Calculated properties

yttrium gallium fluoride YGaF6 (Fm-3m), (001) surface, 12.2 Å thick film
functional: r2SCAN+D3(BJ)-ATM
ionization potential (IP): 8.91 eV

SrS3, (100) film, about 13 Å thick, with Se for the outermost S
functional: sX-LDA
ionization potential (IP): 5.98 eV

potassium copper sulfide KCuS (Pnma), (001) surface, 6.2 Å thick film
functional: DFT (PBEsol)
ionization potential (IP): 3.27 eV

InGaSe2 (P3m1), sheet, 2 layers
functional: r2SCAN+D3(BJ)
ionization potential (IP): 5.93 eV

Nowotny–Juza lithium zinc arsenide, (110) surface, 16.6 Å thick film
functional: r2SCAN meta-GGA
ionization potential (IP): 4.12 eV

potassium monouranate (I4/mmm), (001) surface, 19.8 Å thick film
functional: LDA+U
ionization potential (IP): 4.22 eV

ordered Ge0.4Si0.6 (C2/c), (110) surface, 9.4 Å layer with hydrogen surface passivation
functional: DFT-LDA
ionization potential (IP): 4.85 eV

Mg2CdSe2Te (Cmc21), (100) surface, 6.5 Å thick film
functional: HSEsol
ionization potential (IP): 6.36 eV

lithium barium tantalum nitride Li3Ba2TaN4 (C2/c), (001) surface, 4.8 Å thick film
functional: HSE06 hybrid DFT
ionization potential (IP): 2.80 eV

Pb4SnSe4Te (Cm), (010) surface, 8.7 Å thick film
functional: r2SCAN meta-GGA
ionization potential (IP): 4.62 eV

copper mercury oxide CuHgO2 (C2/m), (010) surface, 4.5 Å thick film
functional: r2SCAN meta-GGA
ionization potential (IP): 5.17 eV

CdAlAsSe (R3m), (11-20) surface, 6.2 Å film
functional: HSE06 hybrid DFT
ionization potential (IP): 5.86 eV

nickel(II) stannate (R-3), (0001) surface, 9.2 Å thick film
functional: HSE06 hybrid DFT
ionization potential (IP): 6.66 eV

ordered AgCl0.5Br0.5 (I-42d), (110) surface, 6.4 Å thick film
functional: TASK
ionization potential (IP): 6.58 eV

Rb2NbO3F (I4mm), (100) surface, 4.0 Å thick film
functional: DFT-LDA
ionization potential (IP): 4.50 eV

TiSn4S5Se5, S_Se^{0} defect (site 5 of 5) in a sheet, 30-atom supercell
functional: HISS
ionization potential (IP): 6.98 eV

PdAs2O6 (P-31m), (11-20) surface, 7.3 Å film
functional: r2SCAN meta-GGA
ionization potential (IP): 6.79 eV

ordered CdS0.75Te0.25 (R3m), (11-20) surface, 10.6 Å thick film
functional: BLYP+D3
ionization potential (IP): 4.96 eV

potassium iridium sulfide KIrS2 (R-3m), (11-20) surface, 7.4 Å thick film
functional: r2SCAN meta-GGA
ionization potential (IP): 3.70 eV

calcium zirconium trioxide (R3c), (11-20) surface, 11.3 Å thick film
functional: HSE06 hybrid DFT
ionization potential (IP): 6.89 eV

dibismuth tritelluride, V_Bi^{0} defect (5-fold site) in a sheet, 30-atom supercell
functional: HSE12
ionization potential (IP): 5.14 eV

Mg4MnSTe4 (I-4), (100) surface, 9.8 Å film
functional: HSE06 hybrid DFT
ionization potential (IP): 5.74 eV

CsIF (I4/mmm), (110) surface, 6.2 Å film
functional: mBEEF
ionization potential (IP): 5.77 eV

platinum bismuth selenide PtBiSe (P213), (001) surface, 6.4 Å thick film
functional: r2SCAN+SOC
ionization potential (IP): 4.70 eV

Hf3Ti2S2Se8 (C2/m), sheet, 2 layers
functional: rev-vdW-DF2
ionization potential (IP): 5.69 eV

potassium thallium chloride KTlCl4 (I41/a), (001) surface, 11.3 Å thick film
functional: HSE06 hybrid DFT
ionization potential (IP): 8.67 eV

yttrium molybdenum nitride YMoN3 (Ama2), (100) surface, 11.2 Å thick film
functional: HSEsol
ionization potential (IP): 5.17 eV

vanadium oxymonochloride (Pmmn), ultrathin sheet, 2-layer
functional: r2SCAN+rVV10
ionization potential (IP): 5.75 eV

cesium aluminum selenide CsAlSe2 (Ama2), (110) surface, 13.8 Å thick film
functional: HSE06 hybrid DFT
ionization potential (IP): 5.57 eV

gadolinium copper oxide Gd3CuO6 (P-1), (110) surface, 11.8 Å thick film
functional: HSE06 hybrid DFT
ionization potential (IP): 6.50 eV

calcium sulfide Ca6S5 (C2/m), (010) surface, 11.9 Å thick film
functional: HSE06 hybrid DFT
ionization potential (IP): 3.46 eV

radium gallium arsenide RaGaAs (P3m1), (11-20) surface, 10.9 Å thick film
functional: SG4
ionization potential (IP): 2.90 eV